| Crystal | Case | Method | Remark | Transition level below conduction band (+1/0) [eV] | Transition level below conduction band (0/-1) [eV] | Transition level above valence band (+1/0) [eV] | Transition level above valence band (0/-1) [eV] |
|---|---|---|---|---|---|---|---|
| N_O in a-InGaZnO4 | first shell of the O site before the defect is introduced: Ga at 1.81 Å, Zn at 2.00 Å, In at 2.10 Å | r²SCAN | a learned potential made the glass; not checked against measurements, and a related check on crystals missed; a single hole may be bound too weakly; one site in one model | 0.72 | 0.46 | 0.53 | 0.79 |